ferroelectric o-phase (Pca21) ZrO2 (001) layer between two grounded Ti-terminated TiN (111) contacts, 8 cation planes thick, rock-salt TiN strained to fit the film, abrupt single-domain model, polarization counted from cubic fluorite, with 1/2 O removed and 1/2 F added for each outermost cation at its top interface, polarized toward the top interface; RPBE on r2SCAN+rVV10 geometries (remark: not checked against measurements; a band edge is near the Fermi level in r2SCAN+rVV10, so carriers may spill into the film in the reference capacitor; electrons in the film probably pin an interface's barrier in the reference capacitor); Φ_n(top interface) − Φ_n(stoichiometric top interface): 0.39 eV
short-circuited Ru(0001)/wurtzite AlN(0001)/Ru(0001) capacitor, 8 cation planes thick, hcp Ru strained to fit the film, abrupt single-domain model, with 1/3 H added for each outermost cation at its top interface, polarized away from the top interface; RPBE on r2SCAN+rVV10 geometries (remark: not checked against measurements; sensitive to the k-mesh; sensitive to the k-mesh in the reference capacitor); Φ_n(top interface) − Φ_n(stoichiometric top interface): 0.05 eV
polar orthorhombic Hf0.5Zr0.5O2(111) thin film (space group Pca2_1) with rhodium (111) top and bottom electrodes shorted together, 6 cation planes thick, ordered alloy, fcc Rh strained to fit the film, abrupt single-domain model, polarization counted from cubic fluorite, with 1/2 O removed and 1/2 N added for each outermost cation at its top interface, polarized toward the top interface; LDA on r2SCAN+rVV10 geometries (remark: not checked against measurements); Φ_n(top interface) − Φ_n(stoichiometric top interface): -0.38 eV
ferroelectric o-phase (Pca21) Hf0.5Zr0.5O2 (001) layer between two grounded Ti-terminated TiN (111) contacts, cation-ordered alloy, 8 cation planes thick, rocksalt TiN coherently strained to the film, sharp interfaces, no domain walls, P with respect to cubic fluorite, hydrogen excess of 1/2 per outermost cation at the upper interface, P toward that interface; LDA on r2SCAN+rVV10 geometries (remark: not checked against measurements; the reference film became distorted at an interface); Φ_n(top interface) − Φ_n(stoichiometric top interface): 0.94 eV
a shorted capacitor of wurtzite AlN (0001) between Ti-ended TiN(111) electrodes, 8 cation planes thick, rock-salt TiN strained to fit the film, abrupt single-domain model, with 2/3 N added for each outermost cation at its top interface, polarized away from the top interface; PBEsol on r2SCAN+rVV10 geometries (remark: not checked against measurements; an electrode reconstructed; sensitive to spin in the reference capacitor); Φ_n(top interface) − Φ_n(stoichiometric top interface): 0.85 eV
w-Al0.67Sc0.33N(0001) capacitor (Mo(110) electrodes, shorted, V = 0), 8 cation planes thick, ordered alloy with zigzag chains of the rarer cation, bcc Mo strained to fit the film, abrupt single-domain model, with 1/3 H added for each outermost cation at its top interface, polarized toward the top interface; TASK on r2SCAN+rVV10 geometries (remark: not checked against measurements); Φ_n(top interface) − Φ_n(stoichiometric top interface): -0.04 eV
short-circuited Mo(110)/Pca2_1-Hf0.5Zr0.5O2(001)/Mo(110) heterostructure, 8 cation planes thick, ordered alloy, bcc Mo strained to fit the film, abrupt single-domain model, polarization counted from cubic fluorite, with 1/2 O added and 1/2 H added for each outermost cation at its top interface, polarized toward the top interface; LDA on r2SCAN+rVV10 geometries (remark: not checked against measurements); Φ_n(top interface) − Φ_n(stoichiometric top interface): 0.05 eV
w-Al0.67Sc0.33N(0001) capacitor (Pt(111) electrodes, shorted, V = 0), 8 cation planes thick, ordered alloy with zigzag chains of the rarer cation, fcc Pt strained to fit the film, single domain, with 1/3 F added for each outermost cation at its top interface, polarized toward the top interface; LDA on r2SCAN+rVV10 geometries (remark: not checked against measurements); Φ_n(top interface) − Φ_n(stoichiometric top interface): -1.16 eV
short-circuited Mo(110)/Pca2_1-ZrO2(001)/Mo(110) heterostructure, 8 cation planes thick, bcc Mo strained to fit the film, abrupt single-domain model, polarization counted from cubic fluorite, with 1/2 O added for each outermost cation at its top interface, polarized away from the top interface; RPBE on r2SCAN+rVV10 geometries (remark: not checked against measurements); Φ_n(top interface) − Φ_n(stoichiometric top interface): -0.14 eV
tetragonal (P4mm) BaTiO3(001) sandwiched between short-circuited Pt(001) electrodes, 17 cation planes, terminated by BaO, fcc Pt lattice-matched to the film, abrupt interfaces, single-domain polarization, all outermost cations at the top interface substituted by Sr, downward polarization (away from the top); TASK on r2SCAN+rVV10 geometries (remark: not checked against measurements); Φ_n(top interface) − Φ_n(stoichiometric top interface): 0.33 eV
short-circuited RuAl(110)/Hf0.5Zr0.5O2(001)/RuAl(110) capacitor with a ferroelectric Pca2_1 film, 8 cation planes thick, ordered alloy, CsCl-type RuAl strained to fit the film, abrupt single-domain model, polarization counted from cubic fluorite, with 1 O removed for each outermost cation at its top interface, polarized toward the top interface; RPBE on r2SCAN+rVV10 geometries (remark: not checked against measurements; a band edge may be pinned at the Fermi level); Φ_n(top interface) − Φ_n(stoichiometric top interface): -1.22 eV
short-circuited Ru(0001)/Pca2_1-HfO2(111)/Ru(0001) heterostructure, 6 cation planes thick, hcp Ru strained to fit the film, abrupt single-domain model, polarization counted from cubic fluorite, with 1/2 N added for each outermost cation at its top interface, polarized toward the top interface; TASK on r2SCAN+rVV10 geometries (remark: not checked against measurements); Φ_n(top interface) − Φ_n(stoichiometric top interface): 0.21 eV
ferroelectric o-phase (Pca21) Hf0.5Zr0.5O2 (001) layer between two grounded O-terminated IrO2 (100) contacts, 8 cation planes thick, ordered alloy, rutile IrO2 strained to fit the film, abrupt single-domain model, polarization counted from cubic fluorite, with 1 O removed for each outermost cation at its top interface, polarized toward the top interface; TASK on r2SCAN+rVV10 geometries (remark: not checked against measurements; some inner layers became tetragonal or distorted; an electrode reconstructed; the reference film became distorted at an interface); Φ_n(top interface) − Φ_n(stoichiometric top interface): -0.20 eV